SrLaGaO4 (No. 107), +1% [110] uniaxial strain; WC; hole mass (harmonic mean over directions): 2.286 m_e; energy relative to the unstrained cell: 0.787 meV/atom; uniaxial stress, positive in tension: 1.893 GPa
Li2TiSiO5 (P4/nmm); DFT (r2SCAN); hole mass (harmonic mean over directions): 1.521 m_e
Mg3GaAlO6 (No. 160), +1% [0001] uniaxial strain; DFT (PBE) (remark: doubtful); hole mass (harmonic mean over directions): 2.809 m_e
ScGa2AlO6 (No. 8), biaxial ε_∥ = -0.75%, (100) plane; LAK (remark: doubtful); hole mass (harmonic mean over directions): 2.416 m_e
InAlO3 (No. 155); DFT (PBEsol) (remark: doubtful); hole mass (harmonic mean over directions): 1.709 m_e
BaBiS2F (P4/nmm); r²SCAN+D4; hole mass (harmonic mean over directions): 0.647 m_e
Mg5S3SeTe (No. 160); DFT (PBE); hole mass (harmonic mean over directions): 0.471 m_e
ordered Sb2Se1.5S1.5 (No. 31), biaxial ε_∥ = -0.8%, (010) plane; DFT-LDA; hole mass (harmonic mean over directions): 0.910 m_e; energy relative to the unstrained cell: 0.869 meV/atom; mean in-plane stress, positive in tension: -0.710 GPa
Ag2CO3 (No. 2); DFT (PBE); hole mass (harmonic mean over directions): 1.775 m_e
ordered Hf0.5Ti0.5I4 (No. 3), uniaxial ε_[100] = +1%, ε_⊥ = 0; PBE+D3(BJ); hole mass (harmonic mean over directions): 0.603 m_e; energy relative to the unstrained cell: 0.382 meV/atom; uniaxial stress, positive in tension: 0.358 GPa
ordered Mg0.5Zn0.5Se (No. 8); GLLB-SC; hole mass (harmonic mean over directions): 0.465 m_e
Ta2S5 (No. 55); DFT (PBE) (remark: doubtful); hole mass (harmonic mean over directions): 0.672 m_e